DFT-PBEsol run on WSe3 (P21/c) finished: D_calc = 7.754 g/cc, mean distance to the closest neighbouring atom = 2.396 Å, unit-cell parameter a = 6.268 Å, cell length b = 6.189 Å, cell length c = 9.344 Å, lattice parameter β (conventional cell) = 96.17 °